LDA gives AlB2N2P in I-4m2 an elastic tensor component C13 of 139.1 GPa, an elastic tensor component C33 of 410.2 GPa, an elastic tensor component C44 of 210.6 GPa, a Poisson's ratio νH in the Hill approximation of 0.190, a theoretical Vickers hardness (Hv, empirical model) of 26.28 GPa and a vL (polycrystal) of 11.82 km s⁻¹.

HSE06 gives TaPd in P4/mmm an elastic tensor component C13 of 150.5 GPa, an elastic tensor component C33 of 366.0 GPa, an elastic tensor component C44 of 120.7 GPa, a Poisson's ratio νH in the Hill approximation of 0.344, a vL (polycrystal) of 4.676 km s⁻¹ and a S-wave velocity of the polycrystalline material of 2.283 km s⁻¹.

PBEsol gives Li2MgTiSe4 in I-4 an elastic tensor component C13 of 29.04 GPa, an elastic tensor component C33 of 41.59 GPa, an elastic tensor component C44 of 12.33 GPa, a Poisson's ratio νH in the Hill approximation of 0.365, a vL (polycrystal) of 3.659 km s⁻¹ and a S-wave velocity of the polycrystalline material of 1.685 km s⁻¹.

HISS gives SrHfPd2 in P4/mmm an elastic tensor component C13 of 43.84 GPa, an elastic tensor component C33 of 130.1 GPa, an elastic tensor component C44 of 20.57 GPa, a Poisson's ratio νH in the Hill approximation of 0.319, a vL (polycrystal) of 3.673 km s⁻¹ and a S-wave velocity of the polycrystalline material of 1.892 km s⁻¹.